Simulation summary

cubic calcium metasilicate perovskite, under uniaxial strain of +2% in the [001] direction by MACE-MPA-0+D3(BJ) (machine-learned potential) => energy relative to the unstrained structure 3.339 meV per atom, uniaxial normal stress (compression negative) 5.582 GPa
AlB2N2P in I-4m2, +3% strain along the [001] axis, no transverse cell relaxation by PET-OMAD-S (machine-learned potential) => energy relative to the unstrained structure 10.19 meV per atom, uniaxial normal stress (compression negative) 11.36 GPa
HgHfCl6 in R-3, +1.5% uniaxial strain along [0001] by r2SCAN+D3(BJ)-ATM => energy relative to the unstrained structure 0.721 meV per atom, uniaxial normal stress (compression negative) 0.614 GPa
Rb2H2Te in C2/c, -0.8% biaxial strain in the (100) plane by mBEEF => energy relative to the unstrained structure 0.793 meV per atom, average in-plane normal stress (+ tensile, − compressive) 0.027 GPa
ZrGeO4 (zirconium germanate) in Cmmm, biaxial ε_∥ = +0.75%, (001) plane by r2SCAN => energy relative to the unstrained structure 1.219 meV per atom, average in-plane normal stress (+ tensile, − compressive) 2.832 GPa
Os2SrO6 in P-31m, +1.5% (0001) biaxial strain, out-of-plane dimension fixed by r2SCAN => energy relative to the unstrained structure 7.142 meV per atom, average in-plane normal stress (+ tensile, − compressive) 5.383 GPa
MgKPCl6 in P312, +3.6% (10-10) biaxial strain, out-of-plane dimension fixed by PBEsol => energy relative to the unstrained structure 7.881 meV per atom, average in-plane normal stress (+ tensile, − compressive) 1.177 GPa
SrAl4O7 (strontium dialuminate) in C2/c, under uniaxial strain of -1% in the [010] direction by r2SCAN => energy relative to the unstrained structure 0.683 meV per atom, uniaxial normal stress (compression negative) -1.687 GPa
Rb3TlCl4 in I4/mmm, -3% biaxial strain in the (100) plane by r2SCAN+SOC => energy relative to the unstrained structure 10.69 meV per atom, average in-plane normal stress (+ tensile, − compressive) -1.773 GPa
zincblende beryllium sulfide in F-43m, biaxial ε_∥ = +1.5%, (001) plane by PBEsol => energy relative to the unstrained structure 3.026 meV per atom, average in-plane normal stress (+ tensile, − compressive) 2.450 GPa
ordered Ge0.5Si2.5N4 in F-43m, under uniaxial strain of -1.6% in the [111] direction by r2SCAN => energy relative to the unstrained structure 5.129 meV per atom, uniaxial normal stress (compression negative) -12.16 GPa
Sr2CN2F2 in P-3m1, under uniaxial strain of +0.5% in the [1-100] direction by optB88-vdW => energy relative to the unstrained structure 0.094 meV per atom, uniaxial normal stress (compression negative) 0.359 GPa
Ag2Sr2AsPO8 in Amm2, under uniaxial strain of -2% in the [010] direction by PET-MAD-S 1.6 (machine-learned potential) => energy relative to the unstrained structure 1.731 meV per atom, uniaxial normal stress (compression negative) -1.832 GPa
CaK2Cl4 in C2/m, +2% (010) biaxial strain, out-of-plane dimension fixed by MACE-MPA-0 (machine-learned potential) => energy relative to the unstrained structure 2.662 meV per atom, average in-plane normal stress (+ tensile, − compressive) 0.616 GPa
ScIr2Ga in Fm-3m, +2% biaxial strain in the (110) plane, other dimensions held by SevenNet-l3i5 (machine-learned potential) => energy relative to the unstrained structure 15.40 meV per atom, average in-plane normal stress (+ tensile, − compressive) 7.594 GPa
wurtzite silicon carbide, +2.4% (11-20) biaxial strain, out-of-plane dimension fixed by Tersoff (force field) => energy relative to the unstrained structure 20.50 meV per atom, average in-plane normal stress (+ tensile, − compressive) 13.29 GPa